{"formula": "chlorine at a Σ19 [1-10](116) symmetrical tilt grain boundary in body-centered cubic molybdenum", "case": "1.63 solute atoms per nm²", "xc": "r²SCAN", "remark": "this method missed its lab check", "segregation energy from its most stable site in bulk Mo (negative if bound) (most stable site) [eV]": -3.20}